Compound	Symmetry	Method	Voigt–Reuss–Hill shear modulus [GPa]	Young's modulus E in the Hill approximation [GPa]	Frequency of the highest optical mode at Γ in the computed cell [cm⁻¹]	Polycrystalline Poisson's ratio ν (Hill average)	Longitudinal wave velocity of the polycrystalline aggregate [km/s]	Transverse sound velocity vt of the polycrystalline aggregate [km/s]
ordered Zr0.25Ti0.75TaSi	Amm2, #38	PET-OMAD-S (machine-learned potential)	47.73	129.8	401.5	0.360	4.954	2.317